Simulation summary

r²SCAN+rVV10 run on alpha-cristobalite SiO₂ (101) surface carrying 4.9 × 10¹⁴ single silanols/cm², gain peak (mostly the O-H stretch of weakly hydrogen-bonded OH bonded to Si) in the infrared difference spectrum (after less before, reacting groups only, field normal to the surface, 20 cm-1 line width) of the step O-Ru(C5H5)* + H2O + H2O → O-Ru(OH)* + CpH + H2O (earlier: RuCp2 binds at O-H and loses Cp as CpH), 1.6 nm² cell (remark: not checked against measurements; the product may have lower forms) finished: per-cell gain in infrared absorption intensity, given as that of one equally tall line = 18 km/mol
r²SCAN+rVV10 run on Si(001)-(2×1) surface terminated with hydrogen except at the reaction site, gain peak (mostly the symmetric Si-H stretch of SiH3 bonded to Si) in the infrared difference spectrum (after less before, reacting groups only, field normal to the surface, 20 cm-1 line width) of the step SiH3Cl(g) → SiH3* + Cl* (at the two atoms of one dimer (bare Si and bare Si)), 2.4 nm² cell (remark: not checked against measurements; the product may have lower forms) finished: per-cell gain in infrared absorption intensity, given as that of one equally tall line = 19 km/mol
r²SCAN+rVV10 run on pristine Ru(0001), gain peak (mostly the umbrella of CH3 bonded to N) in the infrared difference spectrum (after less before, reacting groups only, field normal to the surface, 20 cm-1 line width) of the step Ta(NMe2)5 → Ta(NMe2)4* + NMe2*, 1.0 nm² cell (remark: not checked against measurements; the product may have lower forms) finished: per-cell gain in infrared absorption intensity, given as that of one equally tall line = 4.2 km/mol
r²SCAN+rVV10 run on NH₂/NH-terminated β-Si₃N₄(0001) (6.0 NH₂ nm⁻², 6.0 NH nm⁻²), gain peak (mostly the antisymmetric deformation of CH3 bonded to C) in the infrared difference spectrum (after less before, reacting groups only, field normal to the surface, 20 cm-1 line width) of the step N-H* + Si(nPr)(OMe)3 → N-Si(nPr)(OMe)2* + MeOH, 1.5 nm² cell (remark: not checked against measurements; the product may have lower forms) finished: per-cell gain in infrared absorption intensity, given as that of one equally tall line = 9.3 km/mol